Computed values

Task: estimate the r2SCAN+rVV10 result for the band of the O-H stretch of hydrogen-bonded OH bonded to Si (one mode per cell) at the reacting site after the step O-HfBr3* + H2S → O-HfBr2(SH)* + HBr (earlier: HfBr4 binds at O-H and loses Br as HBr) on Q³ α-cristobalite SiO₂(101) surface (4.9 SiOH nm⁻²) (1.6 nm² per periodic cell) (remark: such values missed their lab check in r2SCAN+rVV10; the product may have lower forms; rough for a hydrogen-bonded group).
Answer: anharmonic wavenumber (Morse estimate) 3149 cm-1